- GaN, pair made of N-site P and Ga-site Mn (PN–MnGa), charge +2, spin 1, about C3v symmetry, nucleus: Ga with 4 N at 1.93 to 1.95 Å, 5.77 Å from the atom with the most spin, mean of 6 alike: PBEsol on HSE06 geometries ⁶⁹Ga quadrupole coupling constant -5.83 MHz, ∫(ρ↑ − ρ↓) dV over the atom's Voronoi cell 0.001 electrons
- monoclinic Ga2O3, pair made of H in an interstitial position and Ga-site Fe (H(i)–Fe(Ga)), charge 0, spin 2, on the Ga site with 6 O at a mean 2.00 Å, about C1 symmetry, nucleus: Ga with 4 O at 1.81 to 1.86 Å, 3.38 Å from the atom with the most spin: HSE06 ⁶⁹Ga quadrupole coupling constant 17.0 MHz, η_EFG 0.49, ∫(ρ↑ − ρ↓) dV over the atom's Voronoi cell 0.005 electrons, s-orbital spin population in the atom's PAW sphere 0.002 electrons, net p-electron spin within the atom's projector augmented-wave sphere 0.003 electrons, d-projected spin magnetization within the atom's PAW sphere 0.001 electrons
- InGaZnO4 (space group P2/m), Ga-site W (WGa), Ga and Zn ordered in rows, charge +1, spin 1, about Cs symmetry, nucleus: Ga with 4 O at 1.88 to 1.90 Å, 3.19 Å from the atom with the most spin: PBEsol on HSE06 geometries ⁶⁹Ga quadrupole coupling constant -9.33 MHz, ∫(ρ↑ − ρ↓) dV over the atom's Voronoi cell 0.027 electrons